Task: estimate the DFT (PBE) result for the WC-type niobium nitride(11-20) surface (7.4 Å slab).
Answer: mean nearest-neighbour (NN) spacing 2.144 Å, slab thickness d between the centres of the outermost atoms 5.719 Å and minimum interatomic distance 2.053 Å

Task: estimate the DFT (PBEsol) result for BaScGa8 in #12 (remark: doubtful).
Answer: DOS within ~0.2 eV of E_F 0.384 states/eV per atom

Q: What does PET-OMat-S (machine-learned potential) give for HfTiBN in R3m?
A: The elastic stiffness coefficient c44 is 146.3 GPa.

Task: estimate the PBE+D3(BJ) result for Zr2TiSnN4Cl4 in #42.
Answer: static dielectric constant κ 29

Q: What does DFT (r2SCAN) give for Ga2BSb3 in #9 (remark: doubtful: it includes the strain energy of another functional's geometry)?
A: The formation enthalpy is 0.0 eV/atom.

Q: What does GLLB-SC give for Mg3ZnSi4N8 in #1?
A: The directionally averaged hole effective mass (harmonic mean) is 1.464 m₀.

Task: estimate the DFT (PBEsol) result for a tin-on-germanium substitution (Sn_Ge) in GeSi7 in #6 (1 out of 4).
Answer: a-axis lattice constant 6.385 Å, b lattice parameter 3.862 Å, cell length c 6.689 Å, mean dopant–neighbour distance over the 4 closest atoms 2.539 Å and change in average atomic volume 1.445 %

Q: What does RPBE give for the BPC2(110) surface in #17 (14.3 Å slab) (remark: doubtful: it includes the strain energy of another functional's geometry)?
A: The surface energy γ is 1.6 J/m2.